DFT results

formula & symmetry & functional & modulus of elasticity in shear [GPa] & Young's modulus E [GPa] \\
\hline
Cs2MgH4 & I4/mmm & r²SCAN+rVV10 & 13 & 32 \\